When the reaction of the [Al(C₃H₂O₄)(H₂O)₄]⁺ cation with the C₃H₂O₄²⁻ dianion in water to produce [Al(C₃H₂O₄)₂(H₂O)₂]⁻ plus 2 H₂O (ligand, in any protonation state: malonate) is calculated with ωB97M-V/C-PCM//B3LYP-D4 with no outer waters (remark: the same calculation in ωB97M-V/SMD missed its lab check), the log10 of the binding constant at 25 °C is 28.6.

We ran PBE0-D3(BJ)/SMD//B3LYP-D4 with 12 explicit outer waters on the aqueous binding of C₄H₄O₆²⁻ to [Sr(H₂O)₉]²⁺ yielding [Sr(C₄H₄O₆)(H₂O)₆] + 3 H₂O (ligand, in any protonation state: L-tartrate) (remark: the same calculation in ωB97M-V/SMD missed its lab check; the method's mean absolute error on like measurements is 2.2 log units) and found that its log10 of the binding constant at 25 °C is 2.4.

When the aqueous equilibrium [Cu(H2O)4]⁺ + C5H7O2⁻ ⇌ [Cu(C5H7O2)(H2O)] + 3 H2O (ligand, in any protonation state: acetylacetonate) is calculated with r2SCAN-D4/SMD//B3LYP-D4 with 12 explicit outer waters (remark: the same calculation in ωB97M-V/SMD missed its lab check; the method's mean absolute error on like measurements is 1.9 log units), the log10 of the binding constant at 25 °C is 7.9.

We ran ωB97M-V/SMD//B3LYP-D4 with no outer waters on the aqueous equilibrium [La(H2O)9]³⁺ + C2H4O7P2⁴⁻ ⇌ [La(C2H4O7P2)(H2O)5]⁻ + 4 H2O (ligand, in any protonation state: 1-hydroxyethane-1,1-diphosphonate) (remark: this method missed its lab check; the method's mean absolute error on like measurements is 8.1 log units) and found that its log10 of the binding constant at 25 °C is 26.9 and its standard Gibbs energy of reaction at 25 °C is -153.5 kJ/mol.

We ran r2SCAN-D4/SMD//B3LYP-D4 with no outer waters on [TeCl₄(H₂O)₂](aq) + Cl⁻(aq) ⇌ [TeCl₅]⁻(aq) + 2 H₂O (remark: the same calculation in ωB97M-V/SMD missed its lab check; the method's mean absolute error on like measurements is 8.8 log units) and found that its log10 of the binding constant at 25 °C is 11.8.

When the aqueous equilibrium [InCl2(H2O)4]⁺ + Cl⁻ ⇌ [InCl3(H2O)3] + H2O is calculated with r2SCAN-D4/SMD//B3LYP-D4 with no outer waters (remark: the same calculation in ωB97M-V/SMD missed its lab check; the method's mean absolute error on like measurements is 8.8 log units), the log10 of the binding constant at 25 °C is 9.7.

We ran PBE0-D3(BJ)/SMD//B3LYP-D4 with no outer waters on the aqueous equilibrium [Cu(CN)3]²⁻ + CN⁻ ⇌ [Cu(CN)4]³⁻ (ligand, in any protonation state: cyanide) (remark: the same calculation in ωB97M-V/SMD missed its lab check; the method's mean absolute error on like measurements is 8.8 log units) and found that its log10 of the binding constant at 25 °C is 0.9.

When the aqueous equilibrium [Ga(H2O)6]³⁺ + CHN4⁻ ⇌ [Ga(CHN4)(H2O)5]²⁺ + H2O (ligand, in any protonation state: tetrazolate) is calculated with r2SCAN-D4/SMD//B3LYP-D4 with no outer waters (remark: the same calculation in ωB97M-V/SMD missed its lab check; the method's mean absolute error on like measurements is 8.8 log units), the log10 of the binding constant at 25 °C is 9.6.